scalar-relativistic MP2 predicts that the isolated neutral Kr–Rh diatomic system (lowest electronic state found, spin-unrestricted) (remark: less sure, as one determinant describes the pair poorly; unlike r2SCAN's) has a net number of unpaired spins (2.6 Å apart) of 1. HSE06 on r²SCAN geometries predicts that an In atom (bonded to 6 O at 2.10 to 2.52 Å) in amorphous InGaZnO4 (cooled at 270 K/ps) (defect-free, quenched sample 5) (remark: such values missed their lab check, which had only other elements; a learned potential made the glass) has a quadrupole coupling C_Q of ¹¹⁵In of 221 MHz.